formula & space group & functional & result \\
\hline
CoRh2Ir2 & P4/nmm & r²SCAN & largest atomic moment 2.08 μB; magnetisation 0.00 T; size of the spin polarisation at Fermi level 0.0 %; lead of parallel spins over the best other order -39 meV per magnetic atom \\
CsCN & R3m & GGA-PBE & net magnetic moment 0.0 μB per atom \\
CuMnF6 & P-1 & GGA-PBE & calculated band gap 0.3 eV \\
Mo2GaC MAX phase & - & r²SCAN & net magnetic moment 0.0 μB per atom \\
MgAlSiN3 & Cc & r²SCAN & volume 11 Å³ per atom \\
TlNp2O6 & P4/nmm & r²SCAN & largest atomic moment 1.60 μB; magnetisation 0.00 T; lead of parallel spins over the best other order -5 meV per magnetic atom \\
Ag2BaO2 & I4_1/amd & HSE & formation energy -1.1 eV per atom \\
iodine monobromide & Cmcm & diffusion Monte Carlo on cohesion (with LDA's fixed nodes) & cohesive energy by diffusion Monte Carlo 1.33 eV per atom \\